crystal & system & functional & remark & infrared intensity per cell for polarization perpendicular to the surface [km/mol] \\
\hline
OH-terminated α-cristobalite SiO$_2$(101) with 4.9 single Si-OH groups per nm² & band of the bend of OH bonded to Si (mixed with the Si-O stretch of OH bonded to Si; motion of the slab's own bonds; 2 modes per cell) at the reacting site before the step O-H* + SiMe3(OEt) → O-SiMe2(OEt)* + CH4, simulation cell of 1.6 nm² & r2SCAN+rVV10 & not checked against measurements & 1.9 \\